{"formula": "MgZr5P6", "sg": "C2/m", "xc": "r²SCAN", "Zr 4d PDOS per atom integrated over occupied states": 3.0, "P 3p PDOS per atom integrated over occupied states": 4.0, "P 3p-band center vs. EF (occupied states) [eV]": -3.82}
{"formula": "Cs3NaHg2Cl8", "sg": "P-3m1", "xc": "r²SCAN+rVV10", "Cs 5p PDOS per atom integrated over occupied states": 6.0, "band center ε_5p − E_VBM of occupied Cs states [eV]": -6.22, "Hg 5d PDOS per atom integrated over occupied states": 10, "band center ε_5d − E_VBM of occupied Hg states [eV]": -5.10, "Cl 3p PDOS per atom integrated over occupied states": 5.7, "band center ε_3p − E_VBM of occupied Cl states [eV]": -1.11}
{"formula": "AgPO2F2", "sg": "C2/c", "xc": "r²SCAN", "Ag 4d PDOS per atom integrated over occupied states": 9.9, "band center ε_4d − E_VBM of occupied Ag states [eV]": -1.56, "P 3p PDOS per atom integrated over occupied states": 1.0, "band center ε_3p − E_VBM of occupied P states [eV]": -6.99, "O 2p PDOS per atom integrated over occupied states": 5.0, "band center ε_2p − E_VBM of occupied O states [eV]": -4.27}
{"formula": "Zn5Ga2Al", "sg": "Pbam", "xc": "r²SCAN", "Zn 3d PDOS per atom integrated over occupied states": 10, "Zn 3d-band center vs. EF (occupied states) [eV]": -7.93, "Ga 4s PDOS per atom integrated over occupied states": 1.5, "Ga 4s-band center vs. EF (occupied states) [eV]": -6.53, "Ga 4p PDOS per atom integrated over occupied states": 3.0, "Ga 4p-band center vs. EF (occupied states) [eV]": -4.18}
{"formula": "Hf₂MnFe₅B₂", "sg": "P4/mbm", "xc": "r²SCAN", "B 2p PDOS per atom integrated over occupied states": 2.8, "B 2p-band center vs. EF (occupied states) [eV]": -3.98}
{"formula": "La₄Ag₂InAl", "sg": "R3̄m", "xc": "r²SCAN", "La 5d PDOS per atom integrated over occupied states": 2.1, "La 5d-band center vs. EF (occupied states) [eV]": -1.71, "La 4f PDOS per atom integrated over occupied states": 0.1, "La 4f-band center vs. EF (occupied states) [eV]": -1.12, "Ag 4d PDOS per atom integrated over occupied states": 9.8, "Ag 4d-band center vs. EF (occupied states) [eV]": -4.83}
{"formula": "Cs₂BeP₂Se₆", "sg": "C2/c", "xc": "r²SCAN+rVV10", "Cs 5p PDOS per atom integrated over occupied states": 6.0, "band center ε_5p − E_VBM of occupied Cs states [eV]": -7.86, "P 3p PDOS per atom integrated over occupied states": 3.0, "Se 4p PDOS per atom integrated over occupied states": 4.5, "band center ε_4p − E_VBM of occupied Se states [eV]": -2.02}
{"formula": "A15 Mo3Sn", "sg": "Pm-3n", "xc": "r²SCAN", "Mo 4d PDOS per atom integrated over occupied states": 5.3, "Mo 4d-band center vs. EF (occupied states) [eV]": -2.81, "Sn 5s PDOS per atom integrated over occupied states": 1.2, "Sn 5s-band center vs. EF (occupied states) [eV]": -9.24, "Sn 5p PDOS per atom integrated over occupied states": 2.8, "Sn 5p-band center vs. EF (occupied states) [eV]": -4.22}
{"formula": "CsTl₂BiF₆", "sg": "P2₁/c", "xc": "r²SCAN", "Cs 5p PDOS per atom integrated over occupied states": 5.9, "band center ε_5p − E_VBM of occupied Cs states [eV]": -6.38, "Tl 6s PDOS per atom integrated over occupied states": 1.9, "band center ε_6s − E_VBM of occupied Tl states [eV]": -2.52, "Tl 6p PDOS per atom integrated over occupied states": 0.4, "band center ε_6p − E_VBM of occupied Tl states [eV]": -3.05}
{"formula": "CoTa₃S₆", "sg": "P6₃22", "xc": "r²SCAN", "Co 3d PDOS per atom integrated over occupied states": 7.6, "Co 3d-band center vs. EF (occupied states) [eV]": -2.36, "Ta 5d PDOS per atom integrated over occupied states": 4.0, "S 3p PDOS per atom integrated over occupied states": 4.5, "S 3p-band center vs. EF (occupied states) [eV]": -4.13}
{"formula": "Pd₃Ga₂Al₈", "sg": "Cmmm", "xc": "r²SCAN", "Pd 4d PDOS per atom integrated over occupied states": 9.3, "Pd 4d-band center vs. EF (occupied states) [eV]": -4.71, "Ga 4s PDOS per atom integrated over occupied states": 1.0, "Ga 4s-band center vs. EF (occupied states) [eV]": -7.66, "Ga 4p PDOS per atom integrated over occupied states": 2.6, "Ga 4p-band center vs. EF (occupied states) [eV]": -4.27}
{"formula": "HfZr₆Al", "sg": "P4/mmm", "xc": "r²SCAN", "Hf 5d PDOS per atom integrated over occupied states": 2.9, "Hf 5d-band center vs. EF (occupied states) [eV]": -1.36, "Zr 4d PDOS per atom integrated over occupied states": 3.1, "Zr 4d-band center vs. EF (occupied states) [eV]": -1.41, "Al 3p PDOS per atom integrated over occupied states": 2.5, "Al 3p-band center vs. EF (occupied states) [eV]": -2.11}
{"formula": "La2Fe2Co15", "sg": "R-3m", "xc": "r²SCAN", "Co 3d PDOS per atom integrated over occupied states": 7.7, "Co 3d-band center vs. EF (occupied states) [eV]": -2.81}
{"formula": "Rb₂AuF₆", "sg": "C2/m", "xc": "r²SCAN", "Rb 4p PDOS per atom integrated over occupied states": 6.0, "band center ε_4p − E_VBM of occupied Rb states [eV]": -8.31, "Au 5d PDOS per atom integrated over occupied states": 8.3, "band center ε_5d − E_VBM of occupied Au states [eV]": -4.85, "F 2p PDOS per atom integrated over occupied states": 5.6, "band center ε_2p − E_VBM of occupied F states [eV]": -3.17}
{"formula": "Li₃Cd₂PtO₆", "sg": "C2/m", "xc": "r²SCAN", "Cd 4d PDOS per atom integrated over occupied states": 9.9, "Cd 4d-band center vs. EF (occupied states) [eV]": -6.87, "Pt 5d PDOS per atom integrated over occupied states": 7.4, "Pt 5d-band center vs. EF (occupied states) [eV]": -4.07, "O 2p PDOS per atom integrated over occupied states": 5.1, "O 2p-band center vs. EF (occupied states) [eV]": -2.66}
{"formula": "Ca₂Pd₃GaAl₄", "sg": "P4̄m2", "xc": "r²SCAN", "Al 3p PDOS per atom integrated over occupied states": 2.3, "Al 3p-band center vs. EF (occupied states) [eV]": -2.92}
{"formula": "Ca₂FeAl₂Si₃O₁₃", "sg": "P2₁/m", "xc": "r²SCAN+U", "Fe 3d PDOS per atom integrated over occupied states": 5.6, "band center ε_3d − E_VBM of occupied Fe states [eV]": -5.77, "Al 3p PDOS per atom integrated over occupied states": 0.6, "band center ε_3p − E_VBM of occupied Al states [eV]": -4.46, "Si 3p PDOS per atom integrated over occupied states": 0.9, "band center ε_3p − E_VBM of occupied Si states [eV]": -4.62}
{"formula": "PbEuF₇", "sg": "P2₁", "xc": "r²SCAN", "Pb 6s PDOS per atom integrated over occupied states": 0.8, "band center ε_6s − E_VBM of occupied Pb states [eV]": -7.19, "Pb 6p PDOS per atom integrated over occupied states": 0.6, "band center ε_6p − E_VBM of occupied Pb states [eV]": -4.05, "Eu 5d PDOS per atom integrated over occupied states": 0.9, "band center ε_5d − E_VBM of occupied Eu states [eV]": -3.11}
{"formula": "KNaAs3", "sg": "Fmmm", "xc": "r²SCAN+rVV10", "K 3p PDOS per atom integrated over occupied states": 6.0, "band center ε_3p − E_VBM of occupied K states [eV]": -14.81, "As 4s PDOS per atom integrated over occupied states": 1.7, "band center ε_4s − E_VBM of occupied As states [eV]": -10.99, "As 4p PDOS per atom integrated over occupied states": 3.7, "band center ε_4p − E_VBM of occupied As states [eV]": -3.13}
{"formula": "Cu₁₀Fe₂Sb₄S₁₃", "sg": "I4̄2m", "xc": "r²SCAN", "Cu 3d PDOS per atom integrated over occupied states": 9.7, "band center ε_3d − E_VBM of occupied Cu states [eV]": -2.04, "Fe 3d PDOS per atom integrated over occupied states": 6.4, "band center ε_3d − E_VBM of occupied Fe states [eV]": -3.36, "Sb 5s PDOS per atom integrated over occupied states": 1.8, "band center ε_5s − E_VBM of occupied Sb states [eV]": -9.19}
{"formula": "Cu2Se", "sg": "P4212", "xc": "r²SCAN", "Cu 3d PDOS per atom integrated over occupied states": 9.7, "Cu 3d-band center vs. EF (occupied states) [eV]": -2.47, "Se 4p PDOS per atom integrated over occupied states": 4.7, "Se 4p-band center vs. EF (occupied states) [eV]": -3.62}
{"formula": "NiCu2Ga8", "sg": "C2/m", "xc": "r²SCAN", "Ni 3d PDOS per atom integrated over occupied states": 8.9, "Ni 3d-band center vs. EF (occupied states) [eV]": -2.52, "Cu 3d PDOS per atom integrated over occupied states": 9.7, "Cu 3d-band center vs. EF (occupied states) [eV]": -3.85, "Ga 4s PDOS per atom integrated over occupied states": 1.2, "Ga 4s-band center vs. EF (occupied states) [eV]": -6.25}
{"formula": "Ba₄InSn₃", "sg": "Pmm2", "xc": "r²SCAN", "Ba 5p PDOS per atom integrated over occupied states": 6.0, "Ba 5p-band center vs. EF (occupied states) [eV]": -14.10, "In 5s PDOS per atom integrated over occupied states": 1.5, "In 5s-band center vs. EF (occupied states) [eV]": -4.92, "In 5p PDOS per atom integrated over occupied states": 2.8, "In 5p-band center vs. EF (occupied states) [eV]": -1.22}
{"formula": "Sc₄IrIn₃", "sg": "P4/mmm", "xc": "r²SCAN", "Sc 3d PDOS per atom integrated over occupied states": 1.9, "Sc 3d-band center vs. EF (occupied states) [eV]": -2.03, "Ir 5d PDOS per atom integrated over occupied states": 8.1, "Ir 5d-band center vs. EF (occupied states) [eV]": -3.48, "In 5s PDOS per atom integrated over occupied states": 1.1, "In 5s-band center vs. EF (occupied states) [eV]": -5.92}
{"formula": "Tl₃Ce₃HfS₈", "sg": "R3̄m", "xc": "r²SCAN+rVV10", "Tl 6s PDOS per atom integrated over occupied states": 1.9, "band center ε_6s − E_VBM of occupied Tl states [eV]": -5.24, "Tl 6p PDOS per atom integrated over occupied states": 0.9, "Ce 5d PDOS per atom integrated over occupied states": 1.7, "Ce 4f PDOS per atom integrated over occupied states": 1.2, "band center ε_4f − E_VBM of occupied Ce states [eV]": -0.31}
{"formula": "Cd6NiO8", "sg": "Fm-3m", "xc": "r²SCAN+U", "Cd 4d PDOS per atom integrated over occupied states": 9.9, "band center ε_4d − E_VBM of occupied Cd states [eV]": -6.95, "Ni 3d PDOS per atom integrated over occupied states": 8.0, "band center ε_3d − E_VBM of occupied Ni states [eV]": -3.84, "O 2p PDOS per atom integrated over occupied states": 5.2, "band center ε_2p − E_VBM of occupied O states [eV]": -2.58}
{"formula": "Zr₃Ti₄", "sg": "P6₃/m", "xc": "r²SCAN", "Zr 4d PDOS per atom integrated over occupied states": 3.2, "Zr 4d-band center vs. EF (occupied states) [eV]": -1.52, "Ti 3d PDOS per atom integrated over occupied states": 2.9, "Ti 3d-band center vs. EF (occupied states) [eV]": -1.24}
{"formula": "BaPu₂Cl₈", "sg": "Cm", "xc": "r²SCAN+U", "Ba 5p PDOS per atom integrated over occupied states": 6.0, "band center ε_5p − E_VBM of occupied Ba states [eV]": -12.36, "Pu 6d PDOS per atom integrated over occupied states": 1.8, "Pu 5f PDOS per atom integrated over occupied states": 5.2, "band center ε_5f − E_VBM of occupied Pu states [eV]": -0.80, "Cl 3p PDOS per atom integrated over occupied states": 5.5}
{"formula": "Fr2AmF7", "sg": "C2/c", "xc": "r²SCAN", "Am 6d PDOS per atom integrated over occupied states": 1.2, "band center ε_6d − E_VBM of occupied Am states [eV]": -2.91, "Am 5f PDOS per atom integrated over occupied states": 5.4, "band center ε_5f − E_VBM of occupied Am states [eV]": -1.56, "F 2p PDOS per atom integrated over occupied states": 5.5, "band center ε_2p − E_VBM of occupied F states [eV]": -1.60}
{"formula": "MgRh₃Al₂", "sg": "P4/mmm", "xc": "r²SCAN", "Rh 4d PDOS per atom integrated over occupied states": 8.6, "Rh 4d-band center vs. EF (occupied states) [eV]": -2.66, "Al 3p PDOS per atom integrated over occupied states": 2.1, "Al 3p-band center vs. EF (occupied states) [eV]": -4.06}
{"formula": "In₆SnTe₁₀", "sg": "C2", "xc": "r²SCAN+rVV10", "Te 5s PDOS per atom integrated over occupied states": 1.8, "band center ε_5s − E_VBM of occupied Te states [eV]": -10.82, "Te 5p PDOS per atom integrated over occupied states": 4.3, "band center ε_5p − E_VBM of occupied Te states [eV]": -2.34}
{"formula": "Ta6Nb3Zn", "sg": "P21/m", "xc": "r²SCAN", "Ta 5d PDOS per atom integrated over occupied states": 4.0, "Ta 5d-band center vs. EF (occupied states) [eV]": -1.80, "Nb 4d PDOS per atom integrated over occupied states": 4.4, "Nb 4d-band center vs. EF (occupied states) [eV]": -1.82, "Zn 3d PDOS per atom integrated over occupied states": 9.9, "Zn 3d-band center vs. EF (occupied states) [eV]": -7.21}